Simulation summary

compound	symmetry	method	remark	mixing enthalpy with respect to R-3m La4Zn3Ga and R-3m Y4Zn3Ga [meV per atom]
La3YZn3Ga	R3m	rVV10	doubtful: it includes the strain energy of another functional's geometry	15.34
LaY3Zn3Ga	R3m	LDA	doubtful: it includes the strain energy of another functional's geometry	21.95